Simulation summary

- Cu$_5$Zn$_4$ (I4/mmm, no. 139): r2SCAN meta-GGA imaginary part of the dielectric constant due to interband transitions at 3 eV 11, imaginary part of the dielectric constant due to interband transitions at 5 eV 5.3
- YPd2GaSi (P4/nmm): r2SCAN meta-GGA plasma frequency ω$_p$ 5.05 eV, Fermi-surface rms average of v$_F$ 5.87 ×10⁵ m/s, ρλ 11.9 ×10⁻¹⁶ Ω m², min. plasma freq. 3.91 eV, maximum plasma frequency 5.53 eV, best-axis ρλ 9.77 ×10⁻¹⁶ Ω m²